Relaxed structures from a DFT study of the aqueous cleavage of the In-O bond of InF2(H2O)-OIn(OH)2(H2O) (a cluster model of In2O3) by water; 3 further explicit waters, hydrolysis

They can include metastable forms and fragments. Learned potentials proposed many of the starting structures.

The products' complex (2 F, 14 H, 2 In and 9 O atoms, singlet), relaxed in B3LYP-D4 in a continuum of water:
27
pbc="F F F"
O -0.128 -1.109 1.985
In 1.417 -1.664 0.465
O 2.08 -3.345 1.448
O 2.258 0.222 0.731
O 0.006 -1.698 -1.072
In -1.393 1.972 -0.04
O -0.527 0.727 -1.699
F -0.95 3.57 -1.28
F -2.209 3.218 1.414
O -2.003 0.206 0.941
O 0.598 2.129 0.945
O -3.399 1.885 -1.206
O 3.124 -2.163 -1.072
H -0.519 -1.886 2.413
H -2.435 -0.388 0.309
H 2.93 0.408 0.057
H 0.365 -2.161 -1.844
H 0.277 1.111 -2.083
H -0.301 -0.249 -1.461
H 1.554 -3.471 2.252
H -0.92 -0.572 1.558
H 1.267 1.346 0.839
H 0.533 2.308 1.896
H -4.153 1.628 -0.649
H -3.652 2.734 -1.607
H 3.134 -3.097 -1.341
H 3.048 -1.66 -1.9

The reactants' complex (2 F, 14 H, 2 In and 9 O atoms, singlet), relaxed in B3LYP-D4 in a continuum of water:
27
pbc="F F F"
O 1.951 1.259 -0.978
In 0.057 1.894 -0.381
O 0.886 2.116 1.69
O -0.746 3.778 -0.366
O -0.98 0.194 0.369
In 0.156 -1.514 1.127
O -1.787 -2.059 2.258
F 0.946 -3.261 1.912
F -0.632 -2.555 -0.529
O 2.024 -1.152 -0.086
O -0.394 -1.232 -2.781
O 0.84 -0.219 2.657
O -0.757 1.366 -2.459
H 2.017 1.262 -1.945
H 2.108 -1.768 -0.831
H -1.162 3.956 -1.224
H -1.615 -0.12 -0.294
H -1.635 -2.341 3.176
H -0.978 -1.652 -3.429
H 0.896 1.176 2.144
H 2.037 -0.208 -0.491
H -0.51 -1.75 -1.94
H -2.4 -1.307 2.318
H 1.703 -0.505 2.991
H 0.347 2.693 2.254
H -1.7 1.575 -2.56
H -0.672 0.374 -2.606
